First-principles data

compound, symmetry, method, result
LiSr₃Be₃(BO₃)₃F₄, "R3m, no. 160", r2SCAN, effective hole mass parallel to the ab plane 2.1 mₑ; hole mass parallel to the c-axis 2.1 mₑ
Ca₁₀Al₆Si₁₃N₃₀, "P1, no. 1", r2SCAN, hole mass m_h at 2 degrees from [1−10] 8.8 mₑ
C₆H₈N₂O₃, "P-1, no. 2", r²SCAN+rVV10, effective hole mass along a direction tilted 15° from the normal to the b–c plane 1.6 mₑ; m_h* (16° from b) 7.3 mₑ; hole effective mass at 8° from the c* axis 29 mₑ
RhSbSe, Pca21, r2SCAN, hole effective mass along the b axis 0.34 mₑ; hole effective mass along a 0.45 mₑ; hole mass parallel to the c-axis 0.59 mₑ
Y4Ti3O12, P-1, r2SCAN, hole mass m_h at 14 degrees from [110] 1.9 mₑ; hole mass m_h at 16 degrees from [1−10] 10 mₑ
Ba₂Mg₂Sb₃, "C2/m, no. 12", r²SCAN+rVV10, hole effective mass along the b axis 0.24 mₑ; hole effective mass at 3° from the c* axis 0.70 mₑ; hole eff. mass (3° from a) 5.0 mₑ
Mg₂MnSe₃, "Imm2, no. 44", r²SCAN+rVV10, hole effective mass along the b axis 1.4 mₑ; hole mass parallel to the c-axis 2.4 mₑ; hole effective mass along a 6.6 mₑ
MgCdP₂O₇, "C2, no. 5", r2SCAN, hole mass m_h at 23 degrees from [101] 1.1 mₑ; hole effective mass along the b axis 3.2 mₑ; hole effective mass along [10−1] 5.8 mₑ
KAuUSe₃, "Cmcm, no. 63", r²SCAN+rVV10, hole effective mass along a 1.8 mₑ; hole mass parallel to the c-axis 3.5 mₑ
CoCl2·4H2O, P21/c, r²SCAN+U+rVV10, hole effective mass along a 9.0 mₑ; hole effective mass along the b axis 33 mₑ
chromium(II) iodide, "C2/m, no. 12", r²SCAN+U+rVV10, hole mass m_h at 9 degrees from [10−1] 0.76 mₑ; hole mass m_h at 9 degrees from [101] 3.1 mₑ; hole effective mass along the b axis 6.2 mₑ
Na₃U₂VSe₆, "C2/m, no. 12", r2SCAN, hole effective mass along a 1.4 mₑ; hole effective mass along the b axis 13 mₑ; hole effective mass perpendicular to the ab plane 33 mₑ
MnPdS4, Imma, r2SCAN, hole effective mass along a 0.37 mₑ; hole effective mass along the b axis 1.9 mₑ; hole mass parallel to the c-axis 2.1 mₑ
SrCaMn2O6, I-42m, r²SCAN+U, effective hole mass parallel to the ab plane 2.9 mₑ; hole mass parallel to the c-axis 1.0 mₑ
BaAg₂MnV₂O₈, "P-3, no. 147", r²SCAN+U, effective hole mass parallel to the ab plane 9.7 mₑ; hole mass parallel to the c-axis 13 mₑ
Cs2AgAlSb2, Ibam, r²SCAN+rVV10, hole mass parallel to the c-axis 0.29 mₑ; hole effective mass along a 0.41 mₑ; hole effective mass along the b axis 4.6 mₑ
CuZnSnO₄, "Imma, no. 74", r2SCAN, hole mass parallel to the c-axis 2.8 mₑ; hole effective mass along the b axis 5.9 mₑ; hole effective mass along a 6.6 mₑ
IrI₂Cl, "C2/m, no. 12", r²SCAN+rVV10, effective hole mass along a direction tilted 4° from the normal to the b–c plane 1.9 mₑ; hole effective mass along the b axis 2.4 mₑ; hole mass 4° off the c-axis 3.6 mₑ
KCd₂MoF₈, "P2/m, no. 10", r²SCAN+U, hole effective mass at 4° from the c* axis 12 mₑ
Ba₃Fe₂Ga₂Al₂O₁₂, "P2₁, no. 4", r²SCAN+U, hole effective mass along a 8.3 mₑ; hole effective mass perpendicular to the ab plane 21 mₑ; hole effective mass along the b axis 24 mₑ
RaCo₃V₂O₈(OH)₂, "R-3m, no. 166", r²SCAN+U, effective hole mass parallel to the ab plane 1.3 mₑ; hole mass parallel to the c-axis 46 mₑ
Ba₂HI₂F, "P-4m2, no. 115", r²SCAN+rVV10, effective hole mass parallel to the ab plane 2.1 mₑ; hole mass parallel to the c-axis 1.3 mₑ
CsTl₂Sc₃F₁₂, "R-3m, no. 166", r2SCAN, effective hole mass parallel to the ab plane 5.2 mₑ; hole mass parallel to the c-axis 2.5 mₑ
K₃CeBi₃S₈, "R-3m, no. 166", r²SCAN+rVV10, effective hole mass parallel to the ab plane 1.4 mₑ; hole mass parallel to the c-axis 14 mₑ
Eu3B2S6, C2/c, r2SCAN, effective hole mass along a direction tilted 16° from the normal to the b–c plane 29 mₑ
KInI₂, "P4/mmm, no. 123", r²SCAN+rVV10, effective hole mass parallel to the ab plane 0.27 mₑ; hole mass parallel to the c-axis 0.26 mₑ
Cs₂SeBr₄Cl₂, "I4/mmm, no. 139", r²SCAN+rVV10, effective hole mass parallel to the ab plane 0.85 mₑ
Ca₂AgRh₃O₈, "R3m, no. 160", r2SCAN, effective hole mass parallel to the ab plane 3.7 mₑ; hole mass parallel to the c-axis 3.8 mₑ
La₄CoO₈, "Cmmm, no. 65", r²SCAN+U, hole effective mass along a 2.5 mₑ; hole mass parallel to the c-axis 4.6 mₑ; hole effective mass along the b axis 5.9 mₑ
KAgB₂Br₈, "R-3, no. 148", r²SCAN+rVV10, effective hole mass parallel to the ab plane 2.0 mₑ; hole mass parallel to the c-axis 9.1 mₑ
K₂MnV₂O₇, "P-42₁m, no. 113", r²SCAN+U, hole mass parallel to the c-axis 4.9 mₑ
ordered Rb₀.₅Li₀.₅NpSe₂, "Cmcm, no. 63", r²SCAN+rVV10, hole effective mass along a 0.11 mₑ; hole effective mass along the b axis 29 mₑ